DFT results

Hf3Te2 [I4/mmm], Cu on the Hf site (13-fold site), site fraction 1/15 by r2SCAN+rVV10 → density of states within about 0.4 eV of the Fermi level 0.511 states/eV per atom
CaNi4Sb2 [P42/mnm] by optB88-vdW → density of states within about 0.4 eV of the Fermi level 0.891 states/eV per atom
A15 W3Si [Pm-3n], neutral H interstitial defect, 32-atom simulation cell by r2SCAN+D3(BJ)+SOC → density of states within about 0.4 eV of the Fermi level 0.404 states/eV per atom
Sn3Si5CGe7 [Cm], neutral Si vacancy (site 3 of 5), 48-atom cell by DFT (PBEsol) → density of states within about 0.4 eV of the Fermi level 0.178 states/eV per atom
Sc4Si3 [I-43d], As on the Si site, site fraction 1/12 by rev-vdW-DF2 → density of states within about 0.4 eV of the Fermi level 0.604 states/eV per atom
Heusler MnCo2Si [Fm-3m], Pd on the Si site, site fraction 1/8 by r2SCAN meta-GGA → density of states within about 0.4 eV of the Fermi level 0.396 states/eV per atom, net spin moment of the cell 42 μB, largest spin moment on one atom 3.267 μB
ordered PtNiGe0.5Si0.5 [P4mm], Co on the Ni site, site fraction 1/8 by HSE06 hybrid DFT → density of states within about 0.4 eV of the Fermi level 0.123 states/eV per atom
WPt3 [I4/mmm] by DFT (PBEsol) → density of states within about 0.4 eV of the Fermi level 0.663 states/eV per atom